Calculations on WRhO4 (Cmmm, orthorhombic) (on the lattice of WCrO4) with MGGAC yield an average DOS within approximately ±0.4 eV of the Fermi level of 0.156 states/eV per atom.
Calculations on Ta2MoWS8 (P1) with r2SCAN+D3(BJ) (remark: doubtful: the cells may differ in a second way, such as a distortion that only some of them made, so their differences needn't come from the stated change) yield an average DOS within approximately ±0.4 eV of the Fermi level of 0.395 states/eV per atom, a highest Γ-point phonon frequency of the simulation cell of 412.3 1/cm and an E_mix (ref. TaWS4 and TaMoS4, both Cm) of -1.619 meV/atom.
Calculations on ZrVCr4 (F-43m, cubic) with r²SCAN yield an average DOS within approximately ±0.4 eV of the Fermi level of 0.764 states/eV per atom, a highest Γ-point phonon frequency of the simulation cell of 401.6 1/cm and an E_mix (ref. ZrCr2 and VCr2, both Fd-3m) of 23.4 meV/atom.
With OFR2, we obtain for LaPt3Al2 (P6/mmm, hexagonal) an average DOS within approximately ±0.4 eV of the Fermi level of 0.423 states/eV per atom.
With LAK, we obtain for ScPdAg (Fmm2, orthorhombic) an average DOS within approximately ±0.4 eV of the Fermi level of 0.503 states/eV per atom.
Calculations on In3N2P (P3m1, trigonal) (+2% uniaxial strain along [11-20]) with LDA yield an average DOS within approximately ±0.4 eV of the Fermi level of 0.073 states/eV per atom.
With r²SCAN, we obtain for TiTa2W3N6 (P3m1, trigonal) an average DOS within approximately ±0.4 eV of the Fermi level of 0.357 states/eV per atom.
With r²SCAN, we obtain for V2Ni5Pd (I4/mmm) an average DOS within approximately ±0.4 eV of the Fermi level of 0.936 states/eV per atom, a spin polarisation of the electronic states near the Fermi level of 77.68 %, a highest Γ-point phonon frequency of the simulation cell of 296.6 1/cm, a largest single-site spin moment (m_max) of 1.237 μ_B and an E_mix (ref. VPd3 and VNi3, both Pm-3m) of 44.89 meV/atom.
With HSE, we obtain for Al2Sn2Se3S (Fmm2) an average DOS within approximately ±0.4 eV of the Fermi level of 0.240 states/eV per atom, a highest Γ-point phonon frequency of the simulation cell of 449.7 1/cm and an E_mix (ref. AlSnS2 and AlSnSe2, both I4/mcm) of -0.713 meV/atom.
With optB88-vdW, we obtain for InAu2Bi (P1, triclinic) an average DOS within approximately ±0.4 eV of the Fermi level of 0.385 states/eV per atom.
Calculations on Pd4Pt2Ge3 (Amm2, orthorhombic) with BEEF-vdW yield an average DOS within approximately ±0.4 eV of the Fermi level of 0.254 states/eV per atom.
Calculations on YTi2Ir2 (Fmmm, orthorhombic) with r2SCAN+SOC yield an average DOS within approximately ±0.4 eV of the Fermi level of 0.817 states/eV per atom.
Calculations on ordered In1.5Ga1.5As2Bi (P3m1, trigonal) with vdW-DF-cx yield an average DOS within approximately ±0.4 eV of the Fermi level of 0.123 states/eV per atom.
Calculations on Fe3RuPt8 (C2/m, monoclinic) with GGA-PBEsol (remark: not the ground state) yield an average DOS within approximately ±0.4 eV of the Fermi level of 0.924 states/eV per atom, a spin polarisation of the electronic states near the Fermi level of -0.76 %, a shear modulus (VRH average) of 111.5 GPa, a VRH Young's modulus of 292.6 GPa, a highest Γ-point phonon frequency of the simulation cell of 256.4 1/cm and a largest single-site spin moment (m_max) of 2.996 μ_B.
Calculations on TaRh2Al (P4/mmm, tetragonal) with SCAN+rVV10 yield an average DOS within approximately ±0.4 eV of the Fermi level of 0.458 states/eV per atom.
Calculations on Ta2MoAlN2 (P4/nmm) with GGA-PBEsol yield an average DOS within approximately ±0.4 eV of the Fermi level of 0.313 states/eV per atom, a shear modulus (VRH average) of 150.8 GPa, a VRH Young's modulus of 376.7 GPa, an elastic stiffness coefficient c11 of 488.6 GPa, an elastic stiffness coefficient c12 of 219.6 GPa and an elastic stiffness coefficient c13 of 153.0 GPa.
With r2SCAN+D3(BJ), we obtain for TaWS4 (P1, triclinic) an average DOS within approximately ±0.4 eV of the Fermi level of 0.398 states/eV per atom.
With r²SCAN, we obtain for Fe3GaZn2 (P6/mmm) (on the lattice of Fe3GaSn2) an average DOS within approximately ±0.4 eV of the Fermi level of 0.816 states/eV per atom, a highest Γ-point phonon frequency of the simulation cell of 275.9 1/cm and a largest single-site spin moment (m_max) of 2.732 μ_B.
With GGA-PBEsol, we obtain for ordered GaAl0.5In0.5NAs (Pm, monoclinic) an average DOS within approximately ±0.4 eV of the Fermi level of 0.037 states/eV per atom, a shear modulus (VRH average) of 53.06 GPa, a VRH Young's modulus of 135.6 GPa, a highest Γ-point phonon frequency of the simulation cell of 640.0 1/cm, an E_mix (ref. GaAlNAs and GaInNAs, both Pmn21) of 9.665 meV/atom and a Poisson's ratio (Voigt–Reuss–Hill average) of 0.278.
With PBEsol+D3(BJ), we obtain for AuLi (Pmma) (remark: doubtful) an average DOS within approximately ±0.4 eV of the Fermi level of 0.240 states/eV per atom.
Calculations on Sr5EuMg2Ag4 (I4/mmm) with r²SCAN yield an average DOS within approximately ±0.4 eV of the Fermi level of 1.015 states/eV per atom, a spin polarisation of the electronic states near the Fermi level of 26.35 %, a shear modulus (VRH average) of 12.80 GPa, a VRH Young's modulus of 33.20 GPa, an elastic stiffness coefficient c11 of 46.84 GPa and an elastic stiffness coefficient c12 of 15.60 GPa.
Calculations on CoTe (P63/mmc, hexagonal) with SOGGA yield an average DOS within approximately ±0.4 eV of the Fermi level of 0.819 states/eV per atom.
Calculations on NbV3Ni8 (Immm, orthorhombic) with rVV10 yield an average DOS within approximately ±0.4 eV of the Fermi level of 0.784 states/eV per atom.
With GGA-PBEsol, we obtain for Hg2SnSiBi4 (I-4) an average DOS within approximately ±0.4 eV of the Fermi level of 0.223 states/eV per atom.